First-principles data

1. bare Ru(0001), C atom (in C8H20N2Si; bonded to N and 3 C; C-N 1.48 Å, C-C 1.53 Å) of reacted SiH2(NHtBu)2 (split into C8H21N2Si (on Ru) and H (on Ru)), coverage 0.63 per nm²: PBEsol ΔSCF on r2SCAN+rVV10 geometries (remark: not checked against measurements; other products may be lower; a charge-transfer final state, so the main line may lie higher) core-level C 1s binding-energy shift (relative to C bonded to N and 3 C in gaseous SiH2(NHtBu)2, after adding the adsorbate-free surface's work function) -0.28 eV
2. Mo(110), with half a layer of O in threefold hollows (2×1), C atom (bonded to 3 H and Ga; one of 2 alike) of intact adsorbed GaMe3, coverage 0.89 per nm²: RPBE ΔSCF on r2SCAN+rVV10 geometries (remark: not checked against measurements; at best metastable, as a reacted form is lower) C 1s binding energy shift with respect to C bound to 3 H and one Ga in gaseous trimethylgallium after addition of the adsorbate-free substrate's work function -1.16 eV